Calculated properties

| Formula | Space group | Theory | High-frequency dielectric constant | Ionic permittivity | Optical index n | n_max − n_min | Reflectance in the transparent region below the gap | Clamped-ion polarisability [Å³ per formula unit] |
|---|---|---|---|---|---|---|---|---|
| hexagonal PbK₂O₃ | P6₃/mcm | DFT (r2SCAN) | 4.04 | 6.92 | 2.01 | 0.234 | 0.112 | 11.7 |